DFT results

Within ωB97M-V/SMD//B3LYP-D4 with no outer waters, [TiO(C$_6$H$_5$O$_3$)(OH)$_3$]²⁻ dissolved in water (distorted octahedral, singlet, ligand bound by 1 carbonyl O and 1 phenolic O; ligand, in any protonation state: maltolate) is found to have a WBO(Ti–O, ligand phenolic) of 0.41, a WBO(Ti–O, ligand carbonyl) of 0.12, a Wiberg bond index (WBI) of the Ti–oxo bond of 1.70, a lowest Ti–OH WBI of 0.59 and a maximum Ti–OH Wiberg bond index of 0.62.